* (110) HgGaAlO4 surface (Imma, orthorhombic): DFT-r2SCAN adsorption energy (Ead) of an intact H2O molecule with the exchange-correlation functional employed -0.83 eV
* LuZnGaO4 (C2/m), (100) surface: DFT-r2SCAN adsorption energy (Ead) of an intact H2O molecule with the exchange-correlation functional employed -0.48 eV